DFT results

Crystal & Space group & Case & Method & Remark & Surface energy [J/m²] \\
\hline
FePd6Cu & Fm-3m & (110) surface & r2SCAN meta-GGA & - & 1.77 \\
Ba2AlNbO6 & P63/mmc & (10-13) surface & r2SCAN meta-GGA & - & 1.30 \\
CeNbRu2 & P4/mmm & (001) surface & r2SCAN meta-GGA & - & 1.15 \\
Zr3AsN3 & P-31m & (2-1-11) surface & r2SCAN meta-GGA & - & 0.90 \\
Mg29Ga2Te32 & P-42m & (110) surface & r2SCAN+rVV10 & may be polar & 0.50 \\
Zr3Pt2CuIn2Sb & I-4m2 & (103) surface & r2SCAN meta-GGA & may be polar & 1.59 \\
Ba3GaSb3 & Cmce & (001) surface & r2SCAN+rVV10 & - & 0.40 \\
Ru4Ta3O14 & P42/mnm & (001) surface & r2SCAN meta-GGA & - & 1.77 \\
AgIr(SO4)2 & C2/m & (101) surface & r2SCAN meta-GGA & - & 0.57 \\
Ag12Ge6OS12 & P1 & (120) surface & r2SCAN meta-GGA & - & 0.41 \\
FePd13 & C2/m & (021) surface & r2SCAN meta-GGA & - & 1.62 \\
Ta3Ru8Al3Sn2 & Pm-3m & (211) surface & r2SCAN+rVV10 & - & 3.02 \\
Hf2C & R-3m & (10-17) surface & r2SCAN meta-GGA & - & 2.09 \\
Zn2InCl5 & Fd-3m & (111) surface & r2SCAN+rVV10 & - & 0.18 \\
Ga11AlO18 & P3 & (0001) surface & r2SCAN meta-GGA & - & 1.18 \\
Ni3Si & P63/mmc & (0001) surface, no spin & r2SCAN meta-GGA & - & 2.00 \\
DyOF (dysprosium oxyfluoride) & P4/nmm & (001) surface & r2SCAN meta-GGA & - & 1.05 \\
Zn8Hf9N18 & P3m1 & (21-31) surface & r2SCAN meta-GGA & - & 1.46 \\
Ca3ZnO & Pm-3m & (211) surface & DFT (PBEsol) & - & 0.78 \\
ZrZnIn & P63/mmc & (21-30) surface & r2SCAN meta-GGA & - & 1.41 \\
Cs2B4C5N3 & R-3m & (0001) surface & r2SCAN+rVV10 & - & 0.12 \\
LiVSiO4 & Pnma & (101) surface & r2SCAN meta-GGA & - & 1.22 \\
Ta3Re4Al & I4/mmm & (116) surface & r2SCAN meta-GGA & - & 3.29 \\
Zn19Sn(CN2)20 & P1 & (111) surface & r2SCAN meta-GGA & - & 0.36 \\
calcium metaborate(I) & - & (102) surface & r2SCAN meta-GGA & - & 0.59 \\
FeSi (iron monosilicide) & C2/m & (31-1) surface & r2SCAN meta-GGA & - & 1.94 \\
Nb3O4N2 & I4/mcm & (001) surface & r2SCAN meta-GGA & perhaps lowered by a distortion & 2.03 \\
Sc5CoGa2 & Pbam & (210) surface & r2SCAN meta-GGA & - & 1.39 \\
GdCu5In & R-3m & (01-12) surface & r2SCAN meta-GGA & - & 1.46 \\
Ba2InTaO6 & Fm-3m & (110) surface & r2SCAN meta-GGA & - & 1.44 \\
Ca5Al6V4O24 & C2 & (130) surface & r2SCAN meta-GGA & perhaps lowered by a distortion & 0.94 \\
LaPd5 & P6/mmm & (10-11) surface & r2SCAN meta-GGA & - & 1.51 \\